DFT results

Crystal, Case, Method, Remark, Binding energy Eb of the germanium 3d5/2 level with respect to the vacuum level of the surface without adsorbates (calibrated to one measured line) [eV], ΔEB(Ge 3d5/2) relative to the substrate line [eV]
p(2×2) asymmetric-dimer reconstruction of clean Ge(100), "surface Ge atom (bonded to H and 3 Ge; 0.5 Å below the adsorbate-free surface's top heavy atom; one of 2 alike) beside the adsorbed product of the step H2 → H* + H* (H2 dissociates at a bond to H), at a coverage of 0.78/nm²", PBEsol ΔSCF on r2SCAN+rVV10 geometries, a 3p hole stands in for the 3d one; the product may have lower forms, 33.83, 0.01